Calculations on vanadium sulfide (V5S8) (No. 12) with hybrid DFT (HSE06) yield a calculated energy gap of 0.4 eV.

With DFT (r2SCAN), we obtain for BaLa3SbSi3O13 (No. 4) a total magnetic moment per atom of 0.0 μB/atom.

With hybrid DFT (HSE06), we obtain for HfW2O8 (C2/c) a calculated Eg^dir of 4.86 eV.

Calculations on the (001) surface of Al9Sb7Te3 (Imm2) with r²SCAN+rVV10 yield a surface formation energy of 0.4 J m⁻².

Calculations on ThIrH (P-6m2) with DFT (r2SCAN) yield a shear modulus of 35 GPa and a modulus of elasticity of 96 GPa.

With r²SCAN+rVV10, we obtain for SnBiPS (No. 31) a total magnetic moment per atom of 0.0 μB/atom.

Calculations on beta-Ga2O3 (C2/m) with hybrid DFT (HSE06) yield a calculated Eg^dir of 4.20 eV and a calculated Eg^SOC of 4.18 eV. In the lab, it shows a smallest direct gap of 4.9 eV (β, ARPES) and a band gap of 4.8 eV (approximate).

Calculations on Be2SnSiP4 (I-4) with DFT (r2SCAN) yield a r2SCAN Boltzmann-transport lattice thermal conductivity κl along the best-conducting direction at 300 K of 46.24 W/(m K).

With DFT (r2SCAN), we obtain for Sc6GeSe5 (No. 12) a ΔEf of -1.7 eV per atom.

With DFT (r2SCAN), we obtain for CuAlGeSiAs4 (No. 82) a theoretical density of 4.72 g/cm^3, an energy relative to the most stable decomposition products of 3 meV/atom and a cohesive energy of 3.65 eV per atom.

Calculations on Ni5Ag7Zn2Al2Ge2 (No. 123) with DFT (r2SCAN) yield a bulk modulus K of 129 GPa.

Calculations on Hg2GeTe4(100) (No. 82) with r²SCAN+rVV10 yield a surface formation energy of 0.4 J m⁻².